Calculated properties

1. α-quartz silicon dioxide, hydrogen-sulfur pair (H_i–S_O), charge 0, spin 1/2, about C1 symmetry, nucleus: Si with 3 O at 1.60 to 1.61 Å and 1 S at 2.08 Å, 2.91 Å from the atom with the most spin: DFT-HSE06 (remark: this charge is never the stable one) local spin population from Voronoi analysis 0.008 electrons, Ns↑ − Ns↓ in the atom's PAW sphere 0.001 electrons, local p-channel spin population (PAW-sphere projection) 0.002 electrons, d-projected spin magnetization within the atom's PAW sphere 0.001 electrons